Calculated properties

Within DD-PBE0 on HSE06 geometries, a Mg–Ti defect pair (Mg_Si–Ti_Si) in β-trisilicon tetranitride (P63/m) (charge -1, spin 1/2, about C1 symmetry, nucleus: Ti with 4 N at 1.77 to 1.91 Å, part of the defect, 4.59 Å from the atom with the most spin) (remark: transition-metal guests' couplings missed their lab check) is found to have an isotropic ⁴⁷Ti hyperfine coupling a of 0.10 MHz and an axial ⁴⁷Ti hyperfine coupling b (A∥ = a + 2b) of -0.03 MHz.

Hg on Ti's site in rutile TiO2 (P42/mnm) (charge -1, spin 1/2, about Ci symmetry, nucleus: Ti with 6 O at 1.91 to 1.99 Å, 3.56 Å from the atom with the most spin, mean of 2 alike) was studied in DD-PBE0 on HSE06 geometries (remark: this charge is never the stable one), where its isotropic ⁴⁷Ti hyperfine coupling a equals -0.12 MHz, its axial ⁴⁷Ti hyperfine coupling b (A∥ = a + 2b) equals -0.33 MHz, its quadrupole coupling eQVzz/h of ⁴⁷Ti equals -13.8 MHz and its net spin on the atom (in its Voronoi cell) equals 0.002 electrons.

Within HSE, Ge on Al's site next to Ti on Al's site in wurtzite AlN (P63mc) (charge -1, spin 1/2, about Cs symmetry, nucleus: Ti with 4 N at 1.88 to 2.20 Å and 1 Ge at 2.62 Å, part of the defect and with the most spin) (remark: transition-metal guests' couplings missed their lab check; much of the isotropic part may be the PAW potential's error; the orbital term is left out, and may be large) is found to have an isotropic ⁴⁷Ti hyperfine coupling a of 35.4 MHz.

Within HSE, a F–Ti defect pair (F_O–Ti_Ga) in beta-gallia (charge +1, spin 1/2, on the O site with 3 Ga at a mean 1.91 Å and the Ga site with 6 O at a mean 2.00 Å, about C1 symmetry, nucleus: Ti with 5 O at 1.95 to 2.14 Å and 1 F at 2.14 Å, part of the defect and with the most spin) (remark: transition-metal guests' couplings missed their lab check; much of the isotropic part may be the PAW potential's error; the orbital term is left out, and may be large) is found to have an isotropic ⁴⁷Ti hyperfine coupling a of 45.5 MHz.

Within HSE, Ti on the Zr site (Ti_Zr) in m-zirconium oxide (charge -1, spin 1/2, about C1 symmetry, nucleus: Ti with 7 O at 2.03 to 2.34 Å, part of the defect and with the most spin) (remark: transition-metal guests' couplings missed their lab check; much of the isotropic part may be the PAW potential's error; the orbital term is left out, and may be large) is found to have an isotropic ⁴⁷Ti hyperfine coupling a of 43.3 MHz.

A La–Ti defect pair (La_Zr–Ti_Hf) in ordered Hf0.5Zr0.5O2 (Pc) (polar orthorhombic phase, Hf and Zr in alternate (001) planes, charge -2, spin 1/2, about C1 symmetry, nucleus: Ti with 7 O at 1.92 to 2.48 Å, part of the defect and with the most spin) was studied in HSE (remark: transition-metal guests' couplings missed their lab check; much of the isotropic part may be the PAW potential's error; the orbital term is left out, and may be large), where its isotropic ⁴⁷Ti hyperfine coupling a equals 46.9 MHz.

P on Si's site next to Ti on Hf's site in HfSiO4 (I41/amd) (charge -3, spin 1, about C1 symmetry, nucleus: Ti with 7 O at 2.10 to 2.44 Å, part of the defect and with the most spin) was studied in r2SCAN on HSE06 geometries (remark: transition-metal guests' couplings missed their lab check; much of the isotropic part may be the PAW potential's error; the orbital term is left out, and may be large; in a test radical the isotropic part was over 25% off the all-electron value), where its isotropic ⁴⁷Ti hyperfine coupling a equals 20.4 MHz.

Within PBEsol on HSE06 geometries, Ti on the Mg site (Ti_Mg) in rocksalt magnesia (charge +1, spin 1/2, about D4h symmetry, nucleus: Ti with 6 O at 2.01 to 2.09 Å, part of the defect and with the most spin) (remark: transition-metal guests' couplings missed their lab check; much of the isotropic part may be the PAW potential's error; the orbital term is left out, and may be large) is found to have an isotropic ⁴⁷Ti hyperfine coupling a of 34.9 MHz.

Within DD-PBE0 on HSE06 geometries, F on O's site next to Ti on Hf's site in monoclinic HfO2 (P21/c) (charge 0, spin 1/2, on the O site with 3 Hf at a mean 2.08 Å, about C1 symmetry, nucleus: Ti with 6 O at 2.00 to 2.32 Å and 1 F at 2.21 Å, part of the defect and with the most spin) (remark: transition-metal guests' couplings missed their lab check; much of the isotropic part may be the PAW potential's error; the orbital term is left out, and may be large) is found to have an isotropic ⁴⁷Ti hyperfine coupling a of 46.0 MHz.

Os on the Ti site (Os_Ti) in tetragonal strontium titanium oxide (I4/mcm) (charge 0, spin 1, about C1 symmetry, nucleus: Ti with 6 O at 1.89 to 2.02 Å, 3.94 Å from the atom with the most spin) was studied in r2SCAN on HSE06 geometries (remark: hardly checked against measurements for such a metal; some of the distortion may be the host's own; in a test radical the isotropic part was over 25% off the all-electron value), where its isotropic ⁴⁷Ti hyperfine coupling a equals 1.04 MHz and its axial ⁴⁷Ti hyperfine coupling b (A∥ = a + 2b) equals -0.13 MHz.